Calculated properties

Calculations on the gas-phase dissociative ionization e⁻ + GaCl(OH)2 → Ga(OH)2⁺ + Cl + 2 e⁻ with B2GP-PLYP-D3(BJ)//ωB97X-D3(BJ) (remark: not checked against measurements) yield a thermodynamic threshold energy at 0 K of 11.99 eV.

Calculations on an O vacancy near the interface of amorphous Al2O3 on amorphous InGaZnO4 (2.5 Å into the amorphous InGaZnO4 from interface 2, total charge +2, reaction: H in the O vacancy + H on a nearby anion → the vacancy + H2) with DFT (r2SCAN) (remark: one path at one site in one model; an end point may not be fully relaxed; not checked against measurements) yield an energy of the transition state relative to the final state of 0.82 eV.

With r²SCAN+rVV10, we obtain for the band of the bend of OH bonded to Ge (4 modes per cell) at the reacting site before the step O-H* + HfCl4 → O-HfCl3* + HCl on dimerized Ge(100)-(2×1) slab with one Ge–OH and one Ge–H bond per dimer (all Ge–OH on the same side of the row) (cell covering 1.3 square nanometres) a harmonic vibrational frequency of the band's lowest mode of 925 cm-1 and a highest harmonic frequency in the band of 955 cm-1.

Calculations on an O atom (neighbours Ga at 1.90 Å (which has 5 O), In at 2.12 Å (5 O), In at 2.13 Å (6 O); 2.76 Å from the defect) at an O vacancy holding one H (charge +1; as H on metal; the missing O was bonded to 1 In and 2 Ga; nearest metals Ga at 1.8 Å, In at 2.2 Å, Ga at 2.3 Å, Ga at 3.4 Å and Ga at 3.7 Å) in amorphous InGaO_x (In/Ga = 1/5) with LAK on r²SCAN geometries (remark: such values missed their lab check; a learned potential made the glass) yield an electric quadrupole coupling constant C_Q of the O-17 nucleus of 3.12 MHz and a quadrupolar asymmetry of 0.75.

Calculations on the gas-phase proton-transfer reaction Ga(C<sub>2</sub>H<sub>5</sub>)<sub>3</sub> + HCOOH → Ga(C<sub>2</sub>H<sub>5</sub>)<sub>2</sub>(HCOO) + C<sub>2</sub>H<sub>6</sub> with r²SCAN-D4//ωB97X-D3(BJ) (remark: the same calculation in ωB97M-V missed its lab check on activation energies) yield an activation enthalpy at 298 K relative to the separated reactants on the singlet surface of -54.2 kJ/mol.

Calculations on the gas-phase reaction FeCpMe(CO)2 → FeCp(CO)2 + Me with a collision-limit estimate on ωB97M-V//PBE0-D3(BJ) (remark: not checked against measurements; unsure, as CCSD(T) disagrees) yield an upper-bound log10 k(p→∞) at 200 °C, with k in s⁻¹ of -0.9, an upper-bound log10 k(p→∞) at 300 °C, with k in s⁻¹ of 2.5 and an upper-bound log10 k(p→∞) at 400 °C, with k in s⁻¹ of 5.0.

Calculations on a single Mo adatom on the Cu(111) surface whose outermost layer is one-quarter Ga with DFT (PBEsol) (remark: not checked against measurements; the added element's arrangement is assumed) yield an E<sub>d</sub> (hopping, easiest direction) of 0.119 eV.

Calculations on an O atom (bonded to 2 Ga and 2 Zn; 3.89 Å from the defect) at an O vacancy holding two H (charge 0; as two H on metals; the missing O was bonded to 2 In, 1 Ga and 1 Zn; nearest metals Zn at 1.9 Å, Ga at 2.1 Å, In at 2.5 Å, In at 3.1 Å and In at 3.6 Å) in amorphous In-Ga-Zn-O (In:Ga:Zn = 3:2:1) with LAK on r²SCAN geometries (remark: such values missed their lab check; a learned potential made the glass) yield an electric quadrupole coupling constant C_Q of the O-17 nucleus of -3.38 MHz.

Calculations on N_O in amorphous In-Ga-Zn-O (In:Ga:Zn = 2:1:1) (original site bonds O–Ga 1.84 Å, O–Zn 1.86 Å, O–In 2.14 Å, E<sub>F</sub> = E<sub>CBM</sub>, chemical potentials from ½N<sub>2</sub> and ½O<sub>2</sub>) with hybrid DFT (HSE06) (remark: a learned potential made the glass; not checked against measurements, and a related check on crystals missed; one site in one model) yield a formation energy in charge state -1 of 3.68 eV.

Calculations on the gas-phase ligand exchange Cu(acac)2 + AlH3 → CuH(acac) + AlH2(acac) (acac: acetylacetonate) with transition-state theory with Eckart tunneling on PBE0-D3(BJ)//ωB97X-D3(BJ) (remark: not checked against measurements; in ωB97M-V at 300 °C it's limited by collisions, so only an upper bound; a far lower saddle may exist; overstated, as the saddle lies below the reactants) yield a log10 k at 100 °C (high-pressure limit, k in cm³ molecule⁻¹ s⁻¹) of -9.4, a log10 k at 200 °C (high-pressure limit, k in cm³ molecule⁻¹ s⁻¹) of -9.3, a log10 k at 300 °C (high-pressure limit, k in cm³ molecule⁻¹ s⁻¹) of -9.3 and a log10 k at 400 °C (high-pressure limit, k in cm³ molecule⁻¹ s⁻¹) of -9.2.

With transition-state theory on rev-vdW-DF2//r²SCAN+rVV10, we obtain for bis(ethylcyclopentadienyl)ruthenium adsorbed on a full inhibitor layer of (dimethylamino)trimethylsilane (bound by SiMe3(NMe2) + H* → SiC3H9* + C2H7N; 3.0 per nm²), less one molecule per cell, on hydroxylated monoclinic ZrO2(-111), with 4.5 bridging OH per nm² (1.33 nm² cell) (remark: not checked against measurements; with estimated vibrations) an Arrhenius activation energy of molecular desorption at 250 °C of 0.69 eV, a log10(k<sub>des</sub>/s⁻¹) for molecular desorption at 150 °C of 10.0, a log10(k<sub>des</sub>/s⁻¹) for molecular desorption at 250 °C of 11.6 and a log10(k<sub>des</sub>/s⁻¹) for molecular desorption at 350 °C of 12.7.

Calculations on the reaction As-As + H2O → As-OH + H-As of one molecule with one As-As bond in glassy As<sub>2</sub>Se<sub>3</sub> (at one 2.48 Å bond picked as typical, with the attacked As bonded to 2 Se and 1 As, and the leaving As to 2 Se and 1 As at angles of 87° and 88° to the bond) with rev-vdW-DF2 on r²SCAN+rVV10 geometries (remark: the same calculation in r2SCAN+rVV10 missed its lab check on reaction energies; a learned potential made the glass) yield a ΔE<sub>r</sub> with respect to the isolated gas molecule and the empty glass host (exothermic if < 0) of 0.89 eV.

Calculations on a Hf vacancy (V<sub>Hf</sub>) in hafnon (HfSiO<sub>4</sub>) (μ<sub>tot</sub>(q = +2) = 2 μB, μ<sub>tot</sub>(q = +1) = 1 μB, q = +1 in a metastable atomic configuration) with HISS (remark: this method missed its lab check) yield a transition level ε(2+/1+) measured from the VBM of 1.38 eV and a transition level ε(2+/1+) measured down from the CBM of 6.83 eV.

With DFT (r2SCAN), we obtain for an O atom (bonded to 2 In, 1 Ga and 1 Zn; 2.77 Å from the defect) at an O vacancy (charge +2; the missing O was bonded to 1 In, 1 Ga and 2 Zn; nearest metals Zn at 2.0 Å, Ga at 2.1 Å, Zn at 2.1 Å, In at 2.9 Å and Zn at 3.1 Å) in low-density a-InGaZnO<sub>4</sub> (ρ = 4.75 g/cm³) (remark: such values missed their lab check; a learned potential made the glass) an electric quadrupole coupling constant C_Q of the O-17 nucleus of 2.49 MHz and a quadrupolar asymmetry of 0.87.

Calculations on gaseous SeOF3⁻ (singlet, anion of: trifluorooxoselenium) with ωB97X-D3(BJ) yield a Hirshfeld charge on Se of 0.44 e, a Hirshfeld charge on O of -0.45 e, a least positive Hirshfeld partial charge among the fluorine atoms of -0.38 e and a maximum Hirshfeld partial charge among the F atoms of -0.24 e.

Calculations on an O atom (neighbours Ga at 1.86 Å (which has 4 O), Ga at 1.89 Å (3 O), Ga at 1.90 Å (4 O); 2.96 Å from the defect) at an O vacancy (charge +1; the missing O was bonded to 2 Ga and 2 Zn; nearest metals Ga at 1.8 Å, Zn at 2.0 Å, Zn at 2.2 Å, Ga at 2.3 Å and Ga at 3.2 Å) in amorphous GaZnO_x (Ga/Zn = 5/1) with HSE06 on r²SCAN geometries (remark: not checked against measurements; a learned potential made the glass; this form is never the stable one in HSE06) yield a Fermi contact coupling A<sub>iso</sub> of ¹⁷O of -67.7 MHz, a smallest-magnitude principal value of the ¹⁷O hyperfine tensor of -58.7 MHz, an intermediate-magnitude principal component of the oxygen-17 hyperfine interaction of -59.4 MHz and a principal ¹⁷O HFCC (largest in magnitude) of -85.1 MHz.

With scalar-relativistic r²SCAN, we obtain for a pair of neutral B and Zn atoms in vacuum (b = 0 trajectory on the lowest electronic state found, as a function of relative translational energy) (remark: not checked against measurements) a distance of closest approach r<sub>0</sub> at E = 1000 eV of 0.3271 Å and a distance of closest approach r<sub>0</sub> at E = 3000 eV of 0.2006 Å.

Calculations on gaseous P4 (name: tetraphosphorus) with r²SCAN-D4//ωB97X-D3(BJ) (remark: this method's mean absolute error is over its lab check's limit) yield a VIE of 9.65 eV.

With B3LYP-D4/C-PCM with no outer waters, we obtain for the aqueous species WOF<sub>6</sub>²⁻ (spin singlet, pentagonal-bipyramidal coordination) a zero-point energy (ZPE) of 40.7 kJ/mol and a coordination number of the W center of 7.

With TASK, we obtain for a-HfO<sub>2</sub>/a-InGaZnO<sub>4</sub> interface with a nearby oxygen vacancy (2.7 Å from interface 1 in a-InGaZnO<sub>4</sub>, coordinated by 1 Ga, 1 In and 1 Zn) (remark: one site in one model; shallow levels aren't counted; a lower structure may be missing) a lowest-formation-energy charge state with the Fermi level at the valence band edge of amorphous InGaZnO<sub>4</sub> of 2 e and a q(E<sub>F</sub> = E<sub>CBM</sub>), a-InGaZnO<sub>4</sub> of 0.00 e.

With scalar-relativistic MP2, we obtain for a pair of neutral Ag and Ta atoms in vacuum (lowest-energy state found, with respect to the isolated atoms) (remark: not checked against measurements; lacks spin-orbit coupling, which matters here) a pair potential V(r) at r = 1.8 Å of 5.369 eV, a pair potential V(r) at r = 2 Å of 1.268 eV, a pair potential V(r) at r = 2.2 Å of -0.578 eV and a pair potential V(r) at r = 2.4 Å of -1.338 eV.

Calculations on vanadium (V, which isn't a vacancy) on Ir's site next to a vacancy of Ir in fcc Ir (Fm-3m) (in the lowest form on its migration path) with RPBE (remark: a rival form or path lies close; the same calculation in PBEsol missed its lab check) yield an Ω<sub>rel</sub> of -6.9 Å^3.

Calculations on (Y, Ta) co-doped monoclinic ZrO<sub>2</sub> (P21/c) with 6.25% Y and 6.25% Ta on the cation sites (ε<sub>xx</sub> = ε<sub>yy</sub> = -2% referred to the polar phase's (001) plane, this phase's own lowest-energy orientation, one SQS realization, Zr<sub>28</sub>Y<sub>2</sub>Ta<sub>2</sub>O<sub>64</sub>) with r²SCAN+rVV10 (remark: not checked against measurements) yield a relative energy (polar Pca2_1 film = 0) of -20.1 meV per formula unit.

Calculations on Si substituting for Co at the coincidence interface of Si-terminated CoSi2(111) with Si-terminated 3C-SiC(111) (Co replaced by an antisite 1.9 Å from the interface, coverage one antisite per 1.10 nm², 9 and 13 surface cells matched, relative rotation 13.9°, SiC strained 1.5% and 1.5%) with DFT (r2SCAN) (remark: not checked against measurements; an idealized interface, with no sites tried inside the SiC) yield a segregation energy E<sub>seg</sub> (zero: solute substituting in bulk CoSi<sub>2</sub>, negative: bound) of -0.13 eV.